| Formula | Symmetry | Theory | Result |
|---|---|---|---|
| Ir4NiMn3 | Pmmm, no. 47 | r2SCAN + SOC | orbital moment μL of Ni for b-axis magnetisation 0.002 μB; Ni orbital moment for magnetization along the c axis -0.004 μB |
| PtLa2Te | R3m, no. 160 | r2SCAN+rVV10 | principal component of the electric field gradient at the platinum site 5.93 ×10²¹ V/m²; ηQ(Pt) 0.00 |